Computed values

1. vacancy-ordered double perovskite Rb2SnBr6 (Fm-3m): DFT-r2SCAN formation energy from the elements -1.40 eV/atom